First-principles data

Sc2SeO6 (P212121)
functional: r2SCAN
lattice thermal conductivity along a at 300 K by the Boltzmann equation in r2SCAN: 4.49 W/(m K)
lattice thermal conductivity along b at 300 K by the Boltzmann equation in r2SCAN: 3.57 W/(m K)
lattice thermal conductivity along c at 300 K by the Boltzmann equation in r2SCAN: 3.93 W/(m K)
free path beyond which half of the heat is carried at 300 K by the Boltzmann equation in r2SCAN: 24.0 nm
mean lattice thermal conductivity with one isotope of each element at 300 K by the Boltzmann equation in r2SCAN: 4.01 W/(m K)
share of the heat-carrying phonons' scattering that is by four-phonon collisions at 300 K by the Boltzmann equation in r2SCAN: 4.0 %

NaAlPH (P3m1), temperature: 300
functional: Boltzmann equation in r²SCAN+rVV10
mean lattice thermal conductivity at 300 K by the Boltzmann equation in r2SCAN: 4.03 W/(m K)
lattice thermal conductivity in r2SCAN with dispersion forces at 300 K in the worst direction: 2.44 W/(m K)
ratio of the lattice thermal conductivity in r2SCAN with dispersion forces at 300 K in the best direction to that in the worst: 1.98
mean width of the phonons, as a share of their frequency, in r2SCAN with dispersion forces at 300 K: 2.2 %
share of the lattice thermal conductivity that is tunnelling between modes at 300 K by the Boltzmann equation in r2SCAN: 2.85 %